Calculated properties

low-density a-InGaZnO4 (ρ = 5.24 g/cm³), O atom (of a hydroxyl; neighbours In at 2.22 Å (which has 5 O), In at 2.23 Å (6 O), In at 2.41 Å (3 O); H at 0.972 Å; 0.97 Å from the defect) at interstitial H (charge -1; as a hydroxyl; nearest metals In at 2.5 Å, In at 2.7 Å, Zn at 2.8 Å, In at 2.8 Å and In at 3.1 Å); r2SCAN (remark: not checked against measurements; a learned potential made the glass; metals trap two of the electrons, and in HSE06 such forms are almost never as stable as charge +1; includes a lasting rearrangement of the glass; without the cell's charged background, about 0.2 eV higher per unit of positive charge; with the core hole its sign may differ); ΔEB(O 1s, initial state) with respect to the pristine-film O average 0.98 eV; change in the atom's initial-state O 1s binding energy on introducing the defect 1.18 eV